1. (210)-oriented intermetallic Mn2FeCo surface in F-43m, No. 216: DFT-r2SCAN workfunction 4.1 eV
2. Pt3B2 in R-3c, (11-23) surface: DFT-r2SCAN workfunction 5.5 eV
3. titanium tantalum silicide (TiTaSi) in Fddd, No. 70, (013) face: DFT-r2SCAN workfunction 4.3 eV
4. (11-22)-oriented intermetallic CaAcIn surface in P6_3/mmc, No. 194: DFT-r2SCAN workfunction 2.7 eV